Computed values

The etch step (*O)SiF3 + Cl(g) → *O• + SiClF3(g) (Cl• breaking the last Si-O back bond, from the Si side; once the site has reacted with 1 HF) on a-SiO2 surface, F surface density 4.1 nm⁻² (initial Si site coordination: 3 F at 1.56/1.56/1.57 Å + 1 O at 1.60 Å, A_cell = 1.45 nm²) was studied in transition-state theory on rev-vdW-DF2//r2SCAN+rVV10 (remark: r2SCAN+rVV10 missed its lab check on barriers; one patch of a glass that a learned potential made; one site of one small amorphous model; semilocal DFT tends to lower or remove radicals' barriers; the products lie above the transition state; the surface is metastable, as it has a lower form), where its log10 of the first-order rate constant in s⁻¹ for reaction of the adsorbed reactant at 25 °C equals -3.6 and its log10 of the first-order rate constant in s⁻¹ for reaction of the adsorbed reactant at 250 °C equals 3.1.